Calculated properties

PbSi5Ge6 [C2] was studied in GFN1-xTB (tight binding) (remark: without LO-TO splitting), where its top zone-centre optical mode equals 326 1/cm. In4AlP4As [Imm2] was studied in GFN1-xTB (tight binding) (remark: without LO-TO splitting), where its top zone-centre optical mode equals 367 1/cm. Within PET-OMat-S (machine-learned potential), a sheet of C (remark: without LO-TO splitting) is found to have a top zone-centre optical mode of 1554 1/cm. FePd [R3̄m, No. 166] was studied in SevenNet-0 (machine-learned potential) (remark: without LO-TO splitting), where its top zone-centre optical mode equals 240 1/cm. Co₂GeZn [Fm3̄m, No. 225] was studied in r2SCAN meta-GGA (remark: without LO-TO splitting), where its top zone-centre optical mode equals 249 1/cm. Within SevenNet-0 (machine-learned potential), cubic CsPbCl3 [Pm-3m] (-0.8% biaxial strain in the (001) plane) (remark: without LO-TO splitting) is found to have a top zone-centre optical mode of 118 1/cm. WMo [Cmmm] (+1.6% uniaxial strain along [001]) was studied in DFT (PBE) (remark: without LO-TO splitting), where its top zone-centre optical mode equals 233 1/cm. Within r2SCAN meta-GGA, As₂Ga₂InP [P3m1, No. 156] (+3% uniaxial strain along [11-20]) (remark: without LO-TO splitting) is found to have a top zone-centre optical mode of 328 1/cm.